Calculated properties

[PET-OMat-S (machine-learned potential)] Hf2ZrNb2S10 (P3m1), neutral Li interstitial, 45-atom cell, from the pure elements (remark: doubtful: it includes the strain energy of another functional's geometry): defect formation energy = -1.90 eV
[TM] AlIn₂Se₃ (P1) (remark: doubtful: it includes the strain energy of another functional's geometry): energy of formation = -0.55 eV per atom
[r2SCAN] sodium trithiophosphate (Cmc2₁), neutral interstitial H atom (Hᵢ), pure-element reservoirs, 32-atom supercell: defect formation energy = 1.82 eV
[HSE06] rhombohedral perovskite BiAlO₃, P-on-Al substitution (P_Al), 1/8 substitution: calculated widest gap near the Fermi level = 2.795 eV, calculated gap between filled and empty levels = 2.795 eV
[optB88-vdW] YZr₂Pd₉ (P4/mmm), neutral Zr on the Pd site (Zr_Pd) (site 1 of 4), 24-atom host supercell: density of states within about 0.4 eV of the Fermi level = 0.439 states/eV per atom
[N12] MgZn₂SSe₂(100) slab (Imm2), 9.9 Å thin film: calculated band gap = 2.27 eV
[HSE06] Y2Si2O7 (P21/m), La substituting for Y, 1 in 8: calculated widest gap near the Fermi level = 7.040 eV, calculated gap between filled and empty levels = 7.040 eV
[r2SCAN] β-tellurium trioxide: onset of strong absorption (10 per μm) = 3.104 eV, reflectance at 589 nm = 15.50 %, refractive index at 589 nm = 2.299, extinction coefficient at 589 nm = 0.008, refractive index at 193 nm = 1.758, extinction coefficient at 193 nm = 0.579